First-principles data

CaTaNbO6 in No. 8 by AM05 -> theoretical band gap 3.70 eV
MgAg2SiS4 in No. 121 by SCAN+rVV10 -> theoretical band gap 1.96 eV